Computed values

compound, symmetry, case, theory, remark, workfunction [eV]
LaCoC2, Amm2, "(010) surface, 11.3 Å film", GGA-PBEsol, -, 3.60
La3Bi7, Cmmm, "(010) surface, 13.1 Å film", r²SCAN, -, 3.55
Nb2TaC2 (11-20), R-3m, 4.7 Å thick layer, HSE, -, 3.47
Mo2WO6 (001), P4_2/mnm, 16.2 Å thick layer, r²SCAN, -, 3.79
Pt4Ni5, -, "(100) film, about 8 Å thick ({110} on the underlying cubic axes), with Cu for the outermost Ni", optPBE-vdW, -, 5.13
RuNb2Te4, -, "(110) slab, film thickness ~11 Å, plane indexed on the ordered lattice", HSE, -, 4.61
TiNi3Zn2, P-3m1, "(10-10) surface, 10.6 Å film", HISS, -, 3.90
CuPdBaSi (11-20), R3m, 4.2 Å thick layer, MS1, -, 2.75
TiPd, P4/mmm, "(110) surface, 21.7 Å film", HISS, -, 3.93
Zr8Sc, -, "(10-10) slab, t_film ≈ 7 Å, surface ∥ parent {11-20}_hex, Ta replacing the outermost Zr", WC, -, 4.68
Zn4Pt5W (101), P4/mmm, 5.5 Å thick layer, HSE, -, 4.80
NbTi2CN2 (110), I4mm, 4.3 Å thick layer, r2SCAN+SOC, -, 2.86
Pd7Ti (100), I4/mmm, 7.7 Å thick layer, r²SCAN, -, 4.79
TiCo, -, "(001) film, about 8 Å thick, with Al for the outermost Co", GGA-PBEsol, -, 4.67
In2CuLa, -, "(001) slab, approximately 11 Å thick, indexed in the ordered unit cell, with Al on the outermost In sites", GGA-PBEsol, -, 3.96
GaFe5V4 (101), P4/mmm, 8.4 Å thick layer, r²SCAN, doubtful, 3.86
Cu2IrMg4 (0001), R-3m, 7.0 Å thick layer, r²SCAN, -, 3.30
La3PdZn, -, "(110) film, about 10 Å thick (on the ordered crystal's own axes), with Y for the outermost La", vdW-DF-C09, -, 2.42
Nb4O5 (001), P4_2/nmc, 7.2 Å thick layer, r2SCAN+SOC, -, 4.14
ZnPt2Rh, -, "(100) slab, thickness ≈ 8 Å, indexed as {110} in the underlying tetragonal cell", r²SCAN, doubtful, 5.11
In2Sc3Mg (10-10), P-3m1, 4.3 Å thick layer, HISS, -, 3.71
NiRu3Y4 (100), I4/mmm, 7.1 Å thick layer, HSE, -, 3.73
SrAgAl2Si, Imm2, "(010) surface, 6.6 Å film", r²SCAN, -, 3.70
AlTi2N (10-10), P6_3/mmc, 10.3 Å thick layer, GGA-PBEsol, -, 3.84